Computed values

[r²SCAN] film of PtSr on HfO2 (remark: a learned potential made the glass): work function Φ of the detached electrode = 2.49 eV, unrelaxed interfacial separation energy per unit area = 2.34 J/m2
[r²SCAN] film of Ta3V on ZrO2 (remark: a learned potential made the glass): work function Φ of the detached electrode = 4.08 eV, unrelaxed interfacial separation energy per unit area = 3.60 J/m2
[r²SCAN] film of Hf3Pb on Al2O3 (remark: a learned potential made the glass): work function Φ of the detached electrode = 3.71 eV, unrelaxed interfacial separation energy per unit area = 1.57 J/m2
[r²SCAN] Mg3Hf on amorphous Al2O3 (remark: a learned potential made the glass): work function Φ of the detached electrode = 3.40 eV